Within PBEsol ΔSCF on HSE06 geometries, a Si atom (bonded to 3 O at 1.62 to 1.64 Å and 1 Si at 2.43 Å; 1.3 Å from the defect's centre; 2.9 Å into the amorphous SiO2 from the interface) at an O vacancy (charge 0; 3.9 Å into the amorphous SiO2 from the interface) in a stack of model structure 2 for the SiO2-on-Si(001) system (remark: atoms' shifts narrowly missed their lab check; one small model of the interface; the frozen core made Si's shifts 12% too large in test molecules) is found to have a ΔEB(Si 2p) relative to the same atom in the defect-free system of -0.45 eV, a ΔEB^initial(Si 2p) vs. the same atom without the defect of -0.01 eV and a Si 2p ΔBE, final-state part (with defect minus without, same atom) of -0.44 eV.